Calculated properties

| compound | system | method | Ir 5d share of the extra electron's orbital in the fragmented anion [%] | C 2p share of the extra electron's orbital in the fragmented anion [%] | O 2p share of the extra electron's orbital in the fragmented anion [%] | root-mean-square radius of the extra electron's orbital in the fragmented anion [Å] |
|---|---|---|---|---|---|---|
| gaseous IrCp(CO)(NMe3) | name: carbonyl(cyclopentadienyl)(trimethylamine)iridium | ωB97M-V//ωB97X-D3(BJ) | 52 | 37 | 8 | 1.9 |
| gaseous IrCp(CO)(NCMe) | name: (acetonitrile)(carbonyl)(cyclopentadienyl)iridium | ωB97M-V//ωB97X-D3(BJ) | 52 | 37 | 7 | 1.9 |